First-principles data

- Si(100)-(2×1), with one OH and one H on each dimer, and every OH on the same side of the row, band of the Hf-O stretch of O bonded to Hf and Si (mixed with the motion of the slab's own bonds; Si-O stretch of O bonded to Hf and Si; one mode per cell) at the reacting site after the step O-H* + HfCl4 → O-HfCl3* + HCl, 1.2 nm² cell: rev-vdW-DF2 (remark: the product may have lower forms; less sure, as it couples to atoms that were held) ω_harm 464 1/cm
- Nb [Im-3m], Co migration by the vacancy mechanism, on Nb's site, paired with a vacancy of Nb: optB86b-vdW on r2SCAN geometries (remark: the same calculation in r2SCAN missed its lab check on differences between solutes) activation energy for diffusion including vacancy formation, thermal equilibrium vacancies 4.02 eV, extrinsic diffusion activation energy (fixed vacancy concentration) 1.22 eV